First-principles data

Task: estimate the TASK result for a single oxygen vacancy near the interface between (100)-oriented orthorhombic Hf0.5Zr0.5O2 and the amorphous SiO2 beneath it (interface 1, 0.7 Å deep in orthorhombic Hf0.5Zr0.5O2, 1 bonds to Hf and 1 to Zr) (remark: one site in one model; shallow levels aren't counted).
Answer: equilibrium defect charge state for E_F at the orthorhombic Hf0.5Zr0.5O2 VBM 2 e and favored charge state at E_F = E_C of orthorhombic Hf0.5Zr0.5O2 0.00 e